Computed values

formula  space group  case  functional  nearest-neighbor distance of O at the dislocation core, charge state 0 [Å]  Löwdin Q(O), core site, charge state 0 [e]  distance of the lowest-energy site from the dislocation core centre, charge state 0 [Å]  Voronoi excess volume, before segregation, of its most favourable core site at charge 0 [%]
cubic SiC  F-43m  O on C's site at the C core of the 90° Shockley partial, Burgers vector 1/6⟨112⟩, line along ⟨110⟩, glide plane (111), core structure: glide set, with the double-period reconstruction, one defect per 12.3 Å of line  r²SCAN  1.73  -0.73  0.3  -5.6